At the r2SCAN+rVV10 level, Nb2SrSe4 [Pbcm] shows a volume of 24 Å^3/atom.
At the r2SCAN+rVV10 level, La23CmCu24Bi32 [I-4] shows a volume of 25 Å^3/atom.